Computed values

We ran r2SCAN on FePt₂Ni in P4/mmm, tetragonal and found that its net magnetization is 1.2 μ_B/atom.